Simulation summary

Formula; Symmetry; Method; Remark; Formation energy referenced to the P31m phases of SnB2O3F2 and GeB2O3F2 [meV atom⁻¹]
SnGeB4O6F4; Cm; SevenNet-l3i5 (machine-learned potential); doubtful: it includes the strain energy of another functional's geometry; -0.024